crystal & space group & system & theory & result \\
\hline
Ge2Si3C5 & Cm & - & PBE0@PBE & computed band-gap energy 2.96 eV \\
hexagonal Hf$_{5}$N$_{6}$Zr & P$\bar{6}$m2 & biaxial ε$_{∥}$ = -1.2%, (11$\bar{2}$0) plane & GGA-PBE & average DOS within approximately ±0.4 eV of the Fermi level 0.234 states/eV per atom; E$_{strain}$ 6.551 meV atom⁻¹; half-trace of the in-plane stress tensor (compression negative) -7.360 GPa \\